Simulation summary

Fe3Ni (#10), uniaxially strained by +2% along [100]
functional: MS1
total magnetic moment per atom: 2.18 μ_B/atom

K2HfBr5I (#107), lattice fixed to that of Tl2HfBr5I
functional: LDA
calculated minimum vertical band gap: 2.518 eV

Au4Ag (I4/m)
functional: EAM (force field)
remark: without LO-TO splitting
ω_max(Γ): 142 cm^-1

C18H16S2 (#14), under 1.5 GPa pressure
functional: rVV10
lowest optical-branch frequency at the BZ center (negative for an imaginary mode): 43.29 cm^-1